a single W adatom on the W_0.75Pt_0.25 surface alloy on W(110) (alloyed in the top layer only) was studied in r²SCAN+rVV10 (remark: the added element's arrangement is assumed), where its nearest-neighbor W distance at the lowest-energy site equals 2.45 Å, its perpendicular height over the clean surface's highest atom, in the most favorable site equals 1.66 Å, its Bader charge at the lowest-energy site equals 0.06 e and its magnitude of the Hirshfeld atomic spin population N↑ − N↓ of the adatom at the minimum-energy site equals 0.00 μ_B.